DFT results

KHI2 (space group No. 58) was studied in r2SCANh, where its computed direct band gap equals 5.17 eV, its computed Eg (with SOC) equals 4.91 eV, its ρ equals 2.97 g/cm3 and its E_compound − E_competing phases equals 24 meV atom⁻¹.
NaAgZn4Sc2O8 (space group No. 166) was studied in DFT (PBEsol), where its computed direct band gap equals 1.65 eV.
Nd3Au3As4 (space group No. 220) was studied in hybrid DFT (HSE06) (remark: 4f levels left out), where its computed direct band gap equals 1.29 eV and its computed Eg (with SOC) equals 1.13 eV.
LaSm3O4Te2 (space group No. 99) was studied in hybrid DFT (HSE06) (remark: 4f levels left out), where its computed direct band gap equals 2.81 eV.